Simulation summary

crystal	space group	experiment	functional	remark	result
NdCo9Si2	I41/amd	saturation moment per atom 0.925 μB (BaCd11-derived tetragonal, 4.2 K)	r2SCAN meta-GGA	4f moments left out	largest atomic moment 1.60 μB; magnetisation 1.00 T; size of the spin polarisation at Fermi level 27 %; lead of parallel spins over the best other order 61 meV per magnetic atom
Sr8Y3Cu8GaNb4O32	Imm2	-	r²SCAN+U	-	largest atomic moment 0.61 μB; magnetisation 0.00 T; lead of parallel spins over the best other order -147 meV per magnetic atom
Sc5Te	P4/mmm	-	r2SCAN meta-GGA	the magnetic order is undecided	largest atomic moment 0.22 μB; magnetisation 0.03 T; size of the spin polarisation at Fermi level 4 %; lead of parallel spins over the best other order 0.0 meV per magnetic atom
Sc11Ir4In9	Cmmm	-	r²SCAN+rVV10	the magnetic order is undecided	largest atomic moment 0.29 μB; magnetisation 0.02 T; size of the spin polarisation at Fermi level 1 %; lead of parallel spins over the best other order 2 meV per magnetic atom
Ti3NbP3	Pm-3m	-	r2SCAN meta-GGA	-	largest atomic moment 0.42 μB; magnetisation 0.17 T; size of the spin polarisation at Fermi level 30 %; lead of parallel spins over the best other order 10.1 meV per magnetic atom
AuVP2Se6	P1	-	r²SCAN+rVV10	the magnetic order is undecided	largest atomic moment 1.88 μB; magnetisation 0.10 T; lead of parallel spins over the best other order 1 meV per magnetic atom
Ba12Ru3MoO28	P1	-	r2SCAN meta-GGA	the magnetic order is undecided	largest atomic moment 0.83 μB; magnetisation 0.03 T; lead of parallel spins over the best other order 2 meV per magnetic atom
FeIr7	P4/mmm	-	r2SCAN meta-GGA	-	largest atomic moment 3.26 μB; magnetisation 0.00 T; size of the spin polarisation at Fermi level 0.00 %; lead of parallel spins over the best other order -86 meV per magnetic atom
Sr6BiFe(BO3)6	R-3	-	r2SCAN meta-GGA	the magnetic order is undecided	largest atomic moment 3.98 μB; magnetisation 0.15 T; lead of parallel spins over the best other order 0.0 meV per magnetic atom
Lu16Bi15AuO48	P1	-	r2SCAN meta-GGA	-	largest atomic moment 0.70 μB; magnetisation 0.02 T
Y16Bi15MnO48	P1	-	r2SCAN meta-GGA	the magnetic order is undecided	largest atomic moment 3.26 μB; magnetisation 0.04 T; lead of parallel spins over the best other order 0.0 meV per magnetic atom
Cd11Ti(CN2)12	C2/m	-	B3LYP	the magnetic order is undecided	largest atomic moment 1.39 μB; magnetisation 0.04 T
MnFe2Co	I4/mmm	-	r2SCAN meta-GGA	-	largest atomic moment 3.55 μB; magnetisation 0.69 T; size of the spin polarisation at Fermi level 34 %; lead of parallel spins over the best other order -36 meV per magnetic atom
Tc7Fe3	P21	-	r2SCAN meta-GGA	the magnetic order is undecided	largest atomic moment 2.52 μB; magnetisation 0.51 T; size of the spin polarisation at Fermi level 17 %; lead of parallel spins over the best other order 0.0 meV per magnetic atom
Zr63Cu	Im-3m	-	r2SCAN meta-GGA	the magnetic order is undecided	largest atomic moment 0.32 μB; magnetisation 0.01 T; size of the spin polarisation at Fermi level 4 %
thortveitite-type Co2As2O7	-	-	r2SCAN meta-GGA	-	largest atomic moment 2.58 μB; magnetisation 0.00 T; lead of parallel spins over the best other order -17 meV per magnetic atom
big-cube Zr4Cu2O	-	-	r²SCAN+rVV10	-	largest atomic moment 0.14 μB; magnetisation 0.12 T; size of the spin polarisation at Fermi level 13 %; lead of parallel spins over the best other order 15 meV per magnetic atom
Heusler Pd2MnAl	-	Pd2MnAl (phase not stated): ordered moment 4.4 μB (for Mn, disordered, neutron diffraction)	r2SCAN meta-GGA	the magnetic order is undecided	largest atomic moment 4.08 μB; magnetisation 0.88 T; size of the spin polarisation at Fermi level 19 %; lead of parallel spins over the best other order 0.0 meV per magnetic atom
Fe7Ni5	P4/mmm	-	r2SCAN meta-GGA	-	largest atomic moment 3.02 μB; magnetisation 1.99 T; size of the spin polarisation at Fermi level 61 %; lead of parallel spins over the best other order 40 meV per magnetic atom
Ti5Mn7	P-3m1	-	r2SCAN meta-GGA	-	largest atomic moment 2.64 μB; magnetisation 0.51 T; size of the spin polarisation at Fermi level 6 %
GdO(NO2)	Cmme	-	r²SCAN+rVV10	-	largest atomic moment 6.85 μB; magnetisation 0.00 T; lead of parallel spins over the best other order -5 meV per magnetic atom
Zr5C4	R-3m	-	r2SCAN meta-GGA	the magnetic order is undecided	largest atomic moment 0.06 μB; magnetisation 0.03 T; size of the spin polarisation at Fermi level 29 %
FeTiO3	P-1	FeTiO3 (R-3): ordered moment 4 μB (for Fe, approximate, neutron diffraction)	r²SCAN+U+rVV10	-	largest atomic moment 3.41 μB; magnetisation 0.00 T; lead of parallel spins over the best other order -3 meV per magnetic atom
orthorhombic HoCrO3	-	ordered moment 7 μB (for Ho, 4.2 K, antiferromagnetic component only)	r²SCAN+U	4f moments left out	largest atomic moment 2.37 μB; magnetisation 0.00 T; lead of parallel spins over the best other order -23 meV per magnetic atom
MnFe3O5	Cmcm	-	r²SCAN+U+rVV10	the magnetic order is undecided	largest atomic moment 4.14 μB; magnetisation 0.00 T; lead of parallel spins over the best other order -115 meV per magnetic atom
ScCoAl	Amm2	-	r2SCAN meta-GGA	the magnetic order is undecided	largest atomic moment 1.70 μB; magnetisation 0.25 T; size of the spin polarisation at Fermi level 8 %; lead of parallel spins over the best other order 0.0 meV per magnetic atom
CoIn2	Fddd	-	r²SCAN+rVV10	the magnetic order is undecided	largest atomic moment 1.49 μB; magnetisation 0.00 T; size of the spin polarisation at Fermi level 0.00 %; lead of parallel spins over the best other order -8 meV per magnetic atom
Ag7Cd4PdGe4S16	P1	-	r²SCANh	-	largest atomic moment 0.52 μB; magnetisation 0.02 T
MnHf7O16	P1	-	r²SCAN0	the magnetic order is undecided	largest atomic moment 2.67 μB; magnetisation 0.13 T; lead of parallel spins over the best other order 0.0 meV per magnetic atom
FePt8Ga7Sn8	F-43m	-	r2SCAN meta-GGA	the magnetic order is undecided	largest atomic moment 3.41 μB; magnetisation 0.00 T; size of the spin polarisation at Fermi level 0.00 %
FeCoNi3	Cm	-	r2SCAN meta-GGA	-	largest atomic moment 3.04 μB; magnetisation 1.48 T; size of the spin polarisation at Fermi level 57 %; lead of parallel spins over the best other order 90 meV per magnetic atom
4H(a)-TaSe2	-	-	r²SCAN+rVV10	the magnetic order is undecided	largest atomic moment 0.40 μB; size of the spin polarisation at Fermi level 38 %